DFT results

Task: estimate the OFR2 result for RuFeNb$_6$ (space group Pm$\bar{3}$).
Answer: density of states within about 0.4 eV of the Fermi level 0.818 states/eV per atom

Task: estimate the DFT (LDA) result for a neutral missing tin atom (V$_{Sn}$) (site 1 of 3) in Sn$_3$Ge$_4$C (space group P3m1) (supercell of 32 atoms).
Answer: density of states within about 0.4 eV of the Fermi level 0.216 states/eV per atom

Q: What does DFT (PBEsol) give for a neutral Ir interstitial in CaTi2Ir3 (space group P4/mmm) (54-atom cell) (remark: doubtful)?
A: The density of states within about 0.4 eV of the Fermi level is 0.574 states/eV per atom.

Q: What does HSE12s give for CrV$_3$Zr$_2$ (space group R$\bar{3}$m)?
A: The density of states within about 0.4 eV of the Fermi level is 0.790 states/eV per atom.